Simulation summary

With LDA, we obtain for the point defect Y<sub>In</sub><sup>0</sup> in tetragonal Y<sub>3</sub>Sc<sub>2</sub>InN<sub>6</sub> [P4mm] (relative to the pure elements, supercell of 48 atoms) (remark: doubtful: it includes the strain energy of another functional's geometry) an energy of formation of -4.47 eV.

Calculations on the point defect C<sub>i</sub><sup>0</sup> in orthorhombic Hf<sub>3</sub>TaN<sub>4</sub> [Pmm2] (32-atom simulation cell) with r2SCAN yield a maximum displacement of a host atom from its unrelaxed position of 1.457 Å.

Calculations on tetragonal Y<sub>4</sub>Bi<sub>3</sub>PS<sub>4</sub> [I-42m] with r2SCAN+D3(BJ)-ATM yield a cell volume per atom of 23.6 A^3/atom.

With AM05, we obtain for the point defect Ni<sub>Co</sub> in tetragonal CoSi<sub>4</sub> [I4/mmm] (1 out of 5) a DOS near E<sub>F</sub> (about ±0.4 eV) of 0.307 states/eV per atom.

Calculations on monoclinic Ag<sub>2</sub>Cu<sub>3</sub>Al [P2/m] with MACE-MPA-0 (machine-learned potential) yield a ΔH<sub>f</sub> of -0.02 eV per atom.

Calculations on orthorhombic ordered MgS<sub>0.6</sub>Te<sub>0.2</sub>Se<sub>0.2</sub> [Imm2] with PET-OMat-S (machine-learned potential) yield a G<sub>VRH</sub> of 41.12 GPa, a polycrystalline Young's modulus (Hill) of 101.1 GPa, a highest zone-center phonon frequency of the computed cell of 328.4 1/cm, an energy relative to the composition-weighted average of Mg<sub>5</sub>S<sub>3</sub>Se<sub>2</sub> and Mg<sub>5</sub>S<sub>3</sub>Te<sub>2</sub> in their Immm forms of 11.52 meV per atom, an isotropic Poisson ratio (VRH) of 0.229 and an aggregate compressional wave velocity V<sub>P</sub> of 5.797 km/s.

With r2SCAN, we obtain for a (110)-oriented tetragonal HfZr<sub>3</sub>CN<sub>3</sub> surface [P4mm] (t<sub>film</sub> = 11.4 Å) a work function φ of 2.35 eV.

With r2SCAN, we obtain for a (100)-oriented tetragonal FePdNi surface [I4mm] (t<sub>film</sub> = 6.5 Å) a DOS near E<sub>F</sub> (about ±0.2 eV) of 0.790 states/eV per atom, a spin polarization near E<sub>F</sub> of -63.06 % and a maximum atom-resolved spin moment of 3.229 μ_B.